First-principles data

compound, space group, system, functional, remark, result
HfSSe, C2/m, "2D sheet, 2 layers", r2SCAN+D3(BJ), -, mean distance to the nearest neighbour 2.573 Å; height between the outermost atoms 9.265 Å; mean spacing of the layers 6.093 Å
SnHfS₄, C2/m, "2D sheet, 1 layer", PBEsol, -, electron affinity 6.2 eV
Mg3P2, P-3m1, "(11-20) surface, 12.4 Å film", HSE06@PBE, -, ionization energy 4.7 eV
MoZrCS, P6̄m2, -, rev-vdW-DF2, doubtful: it includes the strain energy of another functional's geometry, energy of formation -0.9 eV/atom
Mo3ReS5Te2Se, Pm, -, rev-vdW-DF2, -, energy of mixing from Mo3ReS5Se3 and Mo3ReS5Te3 in the Pm structure -10.95 meV/atom
In₄CdZnO₈, F4̄3m, "neutral indium vacancy (V(In)), 28-atom cell", PBE0, -, theoretical widest gap near the Fermi level 0.837 eV; theoretical gap between filled and empty levels 0.000 eV; net spin moment of the cell 3 μB; largest spin moment on one atom 0.510 μB
ZrTaVSi6, P2, -, r2SCAN, -, mean distance from Ta to its 10 nearest neighbours 2.710 Å; mean distance from V to its 10 nearest neighbours 2.676 Å
Fe₆LiGe₄, R3̄m, -, r2SCAN, not the ground state; doubtful: it includes the strain energy of another functional's geometry, energy of formation -0.1 eV/atom
Nb3NiZn, I4mm, "(110) surface, 4.7 Å film", PBE, -, density of states within about 0.2 eV of the Fermi level 1.127 states/eV per atom
LaI₂, I4/mmm, "2D sheet, 3 layers", PBEsol+D3(BJ), -, density of states within about 0.2 eV of the Fermi level 0.391 states/eV per atom
TaNb4VN6, P-6, -, PBEsol, -, density of states within about 0.4 eV of the Fermi level 0.219 states/eV per atom; energy of mixing from Ta5VN6 and Nb5VN6 in the P-6 structure 0.401 meV/atom
layered LiMoO2, R-3m, "(11-20) surface, 8.3 Å film", revPBE, -, work function 3.1 eV
InS, -, "phosphorus substituting for sulfur (P(S)) in a sheet, 25% P", LAK, doubtful, electron affinity 5.9 eV
ordered In₀.₅Al₀.₅Te, R3̄m, "neutral antisite aluminum on the tellurium sublattice (Al(Te)), 28-atom cell", PBE, -, mean outward shift of the defect site's first shell of neighbours 0.078 Å; largest shift of a host atom 0.432 Å
NbS2Cl2, C2/m, "sheet, 1 layer", LDA, doubtful: it includes the strain energy of another functional's geometry, energy of formation -1.2 eV/atom
Ga2NAs, R3m, "(11-20) surface, 7.1 Å film", PBE+D3, -, ionization energy 4.9 eV